Calculated properties

| formula | symmetry | functional | formation energy per atom [eV per atom] |
|---|---|---|---|
| KNaMnSi4O10 | P-1 | r2SCAN+U | -2.87 |